DFT results

Crystal, Space group, Case, Functional, Remark, Electron work function [eV]
CrMoCN, P3m1, "(11-20) surface, 7.0 Å film", vdW-DF-cx, doubtful, 4.13